crystal  functional  remark  result
interstitial F in a-InGaZnO$_{4}$ at a reduced density of 5.53 g/cm³  r2SCAN meta-GGA  a learned potential made the glass; not checked against measurements; a lower hop is often missed; one hop doesn't show how mobile it is  standard deviation across sites of the lowest single-hop activation energy of F, charge -1 0.43 eV
interstitial Cl in amorphous Ga2O3  HSE06 (relaxed in HSE06)  a learned potential made the glass; not checked against measurements; a lower hop is often missed; one hop doesn't show how mobile it is  standard deviation across sites of the lowest single-hop activation energy of Cl, charge -1 0.61 eV
an O vacancy in amorphous In-Sn-Zn oxide (In:Sn:Zn = 4:1:1)  r2SCAN meta-GGA  a learned potential made the glass; not checked against measurements  site-to-site spread (SD) of the lowest single-jump vacancy barrier, q = +2 0.34 eV
interstitial H in amorphous In-Ge oxide (In:Ge = 5:1)  r2SCAN meta-GGA  a learned potential made the glass; not checked against measurements  site-to-site standard deviation of the minimum single-hop proton migration barrier to another O, q = +1 0.26 eV
chlorine-on-oxygen substitutional defect in amorphous indium-gallium-zinc oxide (In:Ga:Zn molar ratio of 1:1:4)  DD-PBE0  a learned potential made the glass; not checked against measurements; a lower hop is often missed; one hop doesn't show how mobile it is  standard deviation across sites of the lowest single-hop activation energy of Cl, charge +1 0.48 eV
single H substituting for one O in amorphous In–W oxide of composition In:W = 14:1  HISS  a learned potential made the glass; not checked against measurements; only 6 of 12 sites gave a value; in r2SCAN it would probably ionise first at most sites  std. dev. over sites of the lowest single-hop barrier, H from metal to hydroxyl, charge +1 0.15 eV
hydrogen-occupied oxygen vacancy (one H) in a-In-Ga-Zn-O, metal atomic ratio In:Ga:Zn = 4:2:3  HSE06 hybrid DFT  a learned potential made the glass; not checked against measurements; in r2SCAN it would probably ionise first at some sites  standard deviation of the easiest single hop's barrier height over sites, for H hopping from metal to metal in charge state +1 0.51 eV
single H substituting for one O in amorphous In–Al oxide of composition In:Al = 2:1  r2SCAN meta-GGA  a learned potential made the glass; not checked against measurements  std. dev. over sites of the lowest single-hop barrier, H from metal to hydroxyl, charge +1 0.20 eV
O interstitial in amorphous In-Ga-Zn-O (In:Ga:Zn = 1:4:1)  HSE06 hybrid DFT  a learned potential made the glass; not checked against measurements; it may sooner change its charge at most sites; a lower hop is often missed  standard deviation over sites of the lowest single-hop barrier (charge 0, the O-O bond passes to another pair of O) 0.26 eV
interstitial H in amorphous Ga-Sn oxide (Ga:Sn = 1:1)  HSE06 (relaxed in HSE06)  a learned potential made the glass; not checked against measurements  site-to-site standard deviation of the minimum single-hop proton migration barrier to another O, q = +1 0.26 eV
F interstitial in amorphous In-Ga-Zn-O (In:Ga:Zn = 5:1:3)  HSE06 hybrid DFT  a learned potential made the glass; not checked against measurements; a lower hop is often missed; one hop doesn't show how mobile it is  standard deviation across sites of the lowest single-hop activation energy of F, charge -1 0.35 eV
oxygen vacancy in amorphous indium–gallium–magnesium oxide (In:Ga:Mg atomic ratio 1:1:1)  HSE06 (relaxed in HSE06)  a learned potential made the glass; not checked against measurements  site-to-site spread (SD) of the lowest single-jump vacancy barrier, q = +2 0.32 eV
fluorine-on-oxygen substitutional defect in amorphous indium-gallium-zinc oxide (In:Ga:Zn molar ratio of 1:3:6)  DD-PBE0  a learned potential made the glass; not checked against measurements; a lower hop is often missed; one hop doesn't show how mobile it is  standard deviation across sites of the lowest single-hop activation energy of F, charge +1 0.56 eV
O interstitial in amorphous In-Ga-Zn-O (In:Ga:Zn = 1:3:2)  DD-PBE0  a learned potential made the glass; not checked against measurements; it may sooner change its charge at some sites; a lower hop is often missed  standard deviation over sites of the lowest single-hop barrier (charge -2, the spare oxide ion moves on) 0.46 eV
F on O's site in amorphous In-Zn oxide (In:Zn = 1:3)  HSE06 hybrid DFT  a learned potential made the glass; not checked against measurements; a lower hop is often missed; one hop doesn't show how mobile it is  standard deviation across sites of the lowest single-hop activation energy of F, charge +1 0.50 eV
H interstitial in an amorphous In-Sb mixed oxide (In:Sb = 5:1 by moles of metal)  HSE06 hybrid DFT  a learned potential made the glass; not checked against measurements; in r2SCAN it would probably ionise first at some sites  standard deviation of the easiest single hop's barrier height over sites, for H hopping from metal to metal in charge state -1 0.13 eV